First-principles data

amorphous In-Ga-Zn oxide (In:Ga:Zn = 3:2:1), In atom (with a share of the trapped electrons; neighbours O at 2.13, 2.13 and 2.18 Å; nearest metal Zn at 3.04 Å; 1.7 Å from the defect) at an O vacancy (charge 0; the missing O was bonded to 2 In, 1 Ga and 1 Zn; nearest metals In at 1.7 Å, Ga at 1.8 Å, Zn at 2.2 Å, In at 2.4 Å and In at 3.4 Å) by r2SCAN (remark: not checked against measurements; a learned potential made the glass; with the core hole its sign may differ) → initial-state chemical shift of the In 1s binding energy from its mean in the defect-free film 0.44 eV, initial-state In 1s core-level binding energy shift relative to the same atom in the defect-free structure 0.45 eV
bulk AlP (F-43m) in which 3.12% of the phosphorus sites are occupied by sulfur (impurity density 7.6×10²⁰ cm⁻³), periodic charge-neutral doping, pristine r2SCAN lattice constants, SOC not included by LAK on r²SCAN geometries (remark: not checked against measurements) → rigid-band E$_F$ − E$_{CBM}$ of the pure host at equal electron concentration 0.324 eV, density of states at the Fermi energy for a rigid-band model of the pristine host with equal electron density 4.1e+21 per eV per cm³
substitutional W on the Si site near the Si(001) surface covered with Si$_4$O$_5$N$_2$, 1.4 Å into the amorphous Si4O5N2 from interface 2, at a site bonded to 1 N + 3 O, Fermi level at the VBM of Si, against bcc W and Si by HISS (remark: one site in one model; includes a wider rearrangement of the stack; a hybrid's energy for a metal is a doubtful reference; not checked against measurements) → E^f (q = +2) 5.46 eV
a 6-layer stack of WS2 in AbA BcB CaC AbA BcB AbA stacking, sites lettered from the bottom, anions in capitals by r²SCAN+rVV10 (remark: not checked against measurements) → average electrostatic potential at the atoms of layer 2 relative to those of layer 1 (layers numbered from the bottom) -46.4 mV, charge transfer (CT) in electrons from lower layer 1 to upper layer 2 1.64 ×10¹² cm⁻², average electrostatic potential at the atoms of layer 3 relative to those of layer 2 (layers numbered from the bottom) -54.8 mV, charge transfer (CT) in electrons from lower layer 2 to upper layer 3 1.69 ×10¹² cm⁻², average electrostatic potential at the atoms of layer 4 relative to those of layer 3 (layers numbered from the bottom) -55.3 mV, charge transfer (CT) in electrons from lower layer 3 to upper layer 4 1.70 ×10¹² cm⁻²
melt-quenched amorphous InGaZnO$_4$ (quench rate 3 K/ps), In atom (bonded to 6 O at 2.12 to 2.30 Å), defect-free, melt-quenched sample 6 by HSE06 on r²SCAN geometries (remark: such values missed their lab check, which had only other elements; a learned potential made the glass) → C_Q(¹¹⁵In) -125 MHz
N3≡Si• + NH$_2$ near the polar-face Si$_3$N$_4$/Al$_{0.25}$Ga$_{0.75}$N interface, amorphous Si$_3$N$_4$ on Al$_{0.25}$Ga$_{0.75}$N(000$\bar{1}$) (N face), interface no. 2, 1.0 Å from the interface into the Si$_3$N$_4$ by HISS (remark: one site in one model; the site was built around H, so may be tight; a lower structure may be missing; not checked against measurements) → ΔE$_{rxn}$ for passivation against N$_2$ and H$_2$ molecules at a mid-gap E$_F$ of Al$_{0.25}$Ga$_{0.75}$N (negative exothermic) -1.79 eV, passivation reaction energy (negative if exothermic) from NH$_3$, releasing 1/2 H$_2$, Fermi level at mid-gap of Al$_{0.25}$Ga$_{0.75}$N -0.57 eV
Al substituting for Ni at the Σ3 (111)[1$\bar{1}$0] symmetric tilt boundary in fluorite NiSi$_2$, A = 0.88 nm² per solute by r2SCAN (remark: not checked against measurements; a lower, rearranged form isn't counted) → ΔW$_{sep}$ per solute atom (Rice-Wang), solute at the most stable site of either fracture surface, negative for embrittlement 0.66 eV, change in work of separation per unit area (solute at its most stable site on either fracture surface) 0.12 J/m^2, surface binding energy of the solute with respect to a substitutional site in bulk NiSi$_2$, most stable site on either fracture surface, negative for binding -0.81 eV
α-cristobalite SiO$_2$(101) slab with single (Q3) silanols at a coverage of 4.9 nm⁻², N atom (in CH6AlN2; bonded to H, N and Al; accepting an H bond from O) of the adsorbed product of the step O-AlMe2* + N2H4 → O-AlMe(NHNH2)* + CH4 (earlier: AlMe3 monomer binds at O-H and loses Me as CH4), surface concentration Γ = 0.61 nm⁻² by PBEsol ΔSCF on r²SCAN+rVV10 geometries (remark: not checked against measurements; the product may have lower forms) → N 1s binding energy shift relative to N bonded to 2 H and N in gas-phase N$_2$H$_4$ -0.88 eV
bare InN(11$\bar{2}$0), reaction Ga(CH3)3(g) → Ga(CH3)2* + CH3* (dissociative adsorption; Ga(CH3)2 goes to the N atom and CH3 to the In atom) at two bonded surface atoms (bare In and bare N), periodic surface cell, 1.40 nm² by r²SCAN+rVV10 → transition-state interatomic distance of the Ga–N bond made in the reaction 2.00 angstrom, transition-state interatomic distance of the C–In bond made in the reaction 2.51 angstrom, TS bond length of the Ga–C bond that is cleaved 2.14 angstrom, lower bound on the imaginary vibrational wavenumber of the transition state 53 cm^-1
the gas-phase dissociation Zr(vinyl)(NMe2)3⁺ (rearranged) → Zr(vinyl)(NMe2)2 + NMe2⁺ (rearranged) by ωB97M-V//ωB97X-D3(BJ) (remark: not checked against measurements) → reaction energy for dissociation at 0 K 2.58 eV
VN (space group P-6m2), Mo migration by the vacancy mechanism, on V's site, paired with a vacancy of V, rich limits set by the pure elements or spontaneous vacancies, ignoring other compounds by optB86b-vdW on r²SCAN geometries (remark: the same calculation in r2SCAN missed its lab check; diffusion in real samples may be far faster) → V-rich activation energy for diffusion via equilibrium vacancies 7.30 eV, N-rich activation energy for diffusion via equilibrium vacancies 4.56 eV
entrance-channel complex for gas-phase formation of Mo(SiBrF$_2$)Br$_3$ from MoBr$_4$ and SiF$_2$ by insertion, 2S+1 = 3 by ωB97X-D3(BJ) → r(Mo–Br) of the scissile bond 2.43 angstrom, Mayer bond order of the Mo–Br bond broken in the reaction 0.91, r(Mo–Si) for the bond made in the reaction 3.43 angstrom, Mayer bond order of the Mo–Si bond formed in the reaction 0.05, r(Si–Br) for the bond made in the reaction 2.78 angstrom, Mayer bond order of the Si–Br bond formed in the reaction 0.34